Simulation summary

Calculations on one Au atom on free-standing monolayer 1H-MoSe2 with two neighbouring empty Se columns with RPBE on r2SCAN+rVV10 geometries (remark: the same calculation in r2SCAN+rVV10 missed its lab check) yield a saddle-point energy for passing through, measured from the free-atom limit of -0.82 eV and an energy difference between the penetration transition state and an adatom on the pristine sheet, positive if the transition state is higher of -0.50 eV.
Calculations on one cesium atom on an unsupported 1T-phase ZrS₂ monolayer with one sulfur vacancy on the upper side with HSE06+rVV10 on r2SCAN+rVV10 geometries (remark: the same calculation in r2SCAN+rVV10 missed its lab check) yield a saddle-point energy for passing through, measured from the free-atom limit of 2.17 eV and an energy difference between the penetration transition state and an adatom on the pristine sheet, positive if the transition state is higher of 5.24 eV.